DFT results

A Ta(Mg) center in cubic magnesium peroxide (1 in 8) was studied in r2SCAN meta-GGA (remark: doubtful: two programs disagree under PBEsol), where its substitution energy E_sub equals -1.7 eV.